First-principles data

[harmonic transition-state theory on r2SCAN+rVV10//rev-vdW-DF2] the reaction AlCl* → Al* + Cl* on Al/Rh-terminated RhAl(110) precovered with 4.9 AlCl per nm², 1.01 nm² cell (remark: the same calculation in rev-vdW-DF2 missed its lab check on clean surfaces' barriers; the barrier may be too high, as the path starts above the reactants' lowest state; any barrier to entering the layer is left out): base-10 logarithm of the reaction probability per incident gas molecule at 300 °C, if not blocked by the layer = 0.0
[r²SCAN] vanadium disilicide (P6_222), free-standing 0.74 nm thick (10-11) film, 16-layer slab, Si-terminated on both sides, outermost Si–Si interlayer spacing 0.60 Å before relaxation (remark: this method missed its lab check on elements' work functions; magnetic here, unlike the bulk, perhaps spuriously): workfunction ϕ = 5.05 eV
[rev-vdW-DF2//r2SCAN+rVV10] SnF4(001), ligand transfer F* + AlCl2(CH3) → Cl* + AlFCl(CH3), which hands Cl to a top Sn atom (originally bonded to 6 F), 1.65 nm² cell (remark: not checked against measurements): energy of adsorption before the reaction step (negative if bound) = -1.41 eV, overall reaction energy, separated reactants to separated products = -0.59 eV, ΔE from separated reactants to adsorbed products, prior to desorption = -1.48 eV, energy to desorb the gaseous product = 0.89 eV
[r2SCAN on r2SCAN+rVV10 geometries] a free-standing (111) film of 6 cation layers cut from polar orthorhombic (Pca21) Hf0.5Zr0.5O2, polar axis c, Hf and Zr in alternate planes, with 1 × (OH⁻ added on the positive face and H⁺ added on the negative face), doped with 1 Ti for Hf per 45 Å² cell, dopants in the outermost cation layer at the polarization's negative face (remark: the same calculation in r2SCAN+rVV10 missed its lab check): segregation energy relative to the slab center (negative = favorable) = -0.294 eV per Ti
[HSE06 on r2SCAN+rVV10 geometries] Hf0.75Zr0.25O2 + 12.5 at.% Al (cation basis), orthorhombic Pbca, antipolar, with 3.12% of O sites empty to balance the dopant charge, relaxed lattice parameters and positions (zero stress), one Hf21Zr7Al4O62 SQS, no configurational averaging (remark: not checked against measurements): calculated energy gap (counting any defect levels) = 5.5 eV
[HSE06 on r2SCAN+rVV10 geometries] a bilayer of GaSe-type GaInS2 (S-Ga-In-S from the bottom) in AbbA BaaB stacking, sites lettered from the bottom, anions in capitals (remark: not checked against measurements): calculated energy gap = 2.3 eV
[r²SCAN] amorphous In-Ga-Zn-O (In:Ga:Zn = 2:1:2), hydroxyl's O at interstitial H (charge -1; with two electrons trapped on metals) (remark: such values missed their lab check; a learned potential made the glass; most sites may ionize in a larger cell; some sites aren't minima in HSE06; most sites include a lasting rearrangement of the glass; most sites are probably less stable than at charge +1): mean absolute ¹⁷O NQCC (C_Q) of 30 oxygen sites = 5.35 MHz, minimum magnitude of the ¹⁷O quadrupolar coupling constant C_Q over 30 sites = 3.19 MHz, ¹⁷O NMR quadrupolar coupling magnitude abs(C_Q), highest of 30 sites = 7.16 MHz, variability (1 SD) in the magnitude of the ¹⁷O QCC (C_Q) across 30 sites = 1.09 MHz, mean absolute value of C_Q(O-17) over the 3 sites bonded to 2 In = 6.24 MHz, average absolute ¹⁷O quadrupole coupling constant C_Q for the 3 sites where O is bonded to 2 In and 1 Ga = 4.37 MHz
[r2SCAN+rVV10//rev-vdW-DF2] the reaction Zr(CH3O)* + H* → Zr* + CH3OH* on Si-terminated ZrSi2(021) (axes c < a < b) (remark: this method puts whole depositions too far uphill): reaction energy for separately adsorbed reactants and products = 2.03 eV
[ωB97X-D3(BJ)] gaseous SbCl2(NEt2)⁺, doublet, cation of: dichloro(diethylamido)antimony (remark: the ion is at best metastable): shortest centre–ligand Sb–Cl bond distance = 2.291 Å, longest Sb(center)–Cl(ligand) distance = 2.299 Å, Sb–N distance = 2.170 Å, θ_Cl-Sb-Cl = 98 degrees, minimum Cl-Sb-N angle = 90 degrees, largest angle subtended at Sb by Cl and N = 93 degrees
[DD-PBE0 on HSE06 geometries] hafnium zirconate (Pc), Ta–Y defect pair (Ta(Hf)–Y(Zr)), polar orthorhombic phase, Hf and Zr in alternate (001) planes, charge -1, spin 1/2, about C1 symmetry, nucleus: O with 1 Hf at 2.09 Å, 2 Zr at 2.17 to 2.21 Å and 1 Ta at 2.27 Å, 2.27 Å from the atom with the most spin: ¹⁷O A_iso = 0.09 MHz, ¹⁷O dipolar hyperfine coupling T (A∥ = a_iso + 2T) = -3.60 MHz, ¹⁷O nuclear quadrupole coupling e²Qq/h = -0.76 MHz, Voronoi spin population of the atom = 0.036 electrons
[LAK on r2SCAN geometries] a-InGaZnO4 model prepared by cooling at 3 K/ps, metal atom (of those within 4 Å) whose 1s level changes most at interstitial H (charge +1) (remark: such values missed their lab check, which had only other elements; a learned potential made the glass; some sites include a lasting rearrangement of the glass): mean magnitude of the ¹¹⁵In quadrupolar coupling constant C_Q over 18 sites where that atom is In = 252 MHz, smallest ¹¹⁵In NMR quadrupolar coupling magnitude C_Q among 18 sites where the atom in question is indium = 138 MHz, largest absolute ¹¹⁵In quadrupole coupling constant C_Q among 18 sites where the atom is In = 355 MHz, 1σ variation over 18 In sites in the unsigned ¹¹⁵In NMR quadrupolar coupling C_Q = 60 MHz, ¹¹⁵In NMR quadrupolar coupling magnitude abs(C_Q), averaged over the 9 sites with 5 In–O bonds each = 274 MHz, ¹¹⁵In NMR quadrupolar coupling magnitude abs(C_Q), averaged over the 9 sites with 6 In–O bonds each = 230 MHz
[LAK on r2SCAN geometries] amorphous In-Ga-Zn-O (In:Ga:Zn = 1:3:6), Zn atom (bonded to 4 O at 1.92 to 2.06 Å), defect-free quenched configuration #8 (remark: such values missed their lab check; a learned potential made the glass): C_Q (e²qQ/h) of ⁶⁷Zn = -20.0 MHz